Simulation summary

r²SCAN run on BiInSb2S6 (Imm2) finished: lowest optical phonon at the zone centre (negative if imaginary) = -66.88 cm⁻¹